| compound | case | method | mean separation of the defect's lithium atom from 3 neighbouring oxygen atoms [Å] | net integrated spin magnetization [μB] |
|---|---|---|---|---|
| zincite (ZnO) | Li interstitial, +1 charge state, C_3v configuration | r2SCAN | 1.926 | 0 |